First-principles data

Formula  Symmetry  Case  Theory  Remark  Isotropic ²⁹Si hyperfine coupling a [MHz]  Axial ²⁹Si hyperfine coupling b (A∥ = a + 2b) [MHz]
diamond cubic Si  Fd-3m  interstitial C next to interstitial H, charge 0, spin 1/2, about C1 symmetry, nucleus: Si with 4 Si at 2.36 to 2.43 Å, 5.69 Å from the atom with the most spin  HSE06  the isotropic part lacks core polarization  -70.5  -4.76
4H-silicon carbide  -  defect pair of an O-on-C substitution and a Si vacancy, 4H polytype, charge 0, spin 1, on the hexagonal site of C and the quasi-cubic site of Si, about Cs symmetry, nucleus: Si with 4 C at 1.82 to 1.90 Å, 1.82 Å from the atom with the most spin, mean of 2 alike, the higher in isotropic coupling's size of 2 such  DD-PBE0 on HSE06 geometries  the isotropic part lacks core polarization  13.0  0.10
β-silicon nitride  -  Ti-on-Si substitution, charge -1, spin 1/2, about Cs symmetry, nucleus: Si with 4 N at 1.67 to 1.76 Å, 2.97 Å from the atom with the most spin  HSE06  the isotropic part lacks core polarization  -27.2  -0.99